Simulation summary

Within DFT-r2SCAN, Ca2MgS3 [P-3m1] (at a temperature of 300 K) is found to have a κ_lat of 8.9 W/m·K, a κ_lat without phonon-isotope scattering of 9.1 W/m·K, a κ_lat (grain size 100 nm) of 6.8 W/m·K, a lattice thermal diffusivity of 4.9 mm²/s, a volumetric heat capacity at constant volume of 1.79 MJ/(m³ K) and a C_v-weighted anharmonic phonon linewidth as % of frequency of 1.3.

Within HSE06 with spin–orbit coupling, conduction electrons in vacancy-ordered double perovskite Cs2PtI6 is found to have a 900 K Seebeck coefficient when doped to 1e+18 carriers per cubic centimeter of -559 uV/K, a 900 K Seebeck coefficient when doped to 1e+19 carriers per cubic centimeter of -407 uV/K, a 900 K Seebeck coefficient when doped to 1e+20 carriers per cubic centimeter of -217 uV/K and a 900 K Seebeck coefficient when doped to 1e+21 carriers per cubic centimeter of -62 uV/K.

CrSnSbO6 [P42nm] was studied in r²SCAN+U, where its Cr root mean square displacement (1D RMSD) at 0 K equals 0.035 Å, its Sn root mean square displacement (1D RMSD) at 0 K equals 0.029 Å, its Sb root mean square displacement (1D RMSD) at 0 K equals 0.027 Å and its O root mean square displacement (1D RMSD) at 0 K equals 0.052 Å.

Within DFT-r2SCAN, K3Cu2O4 [Cmcm] (at a temperature of 300 K) is found to have a κ_lat of 2.5 W/m·K, a κ_lat without phonon-isotope scattering of 2.5 W/m·K, a κ_lat (grain size 100 nm) of 2.2 W/m·K, a lattice thermal diffusivity of 1.2 mm²/s, a volumetric heat capacity at constant volume of 2.12 MJ/(m³ K) and a C_v-weighted anharmonic phonon linewidth as % of frequency of 3.0.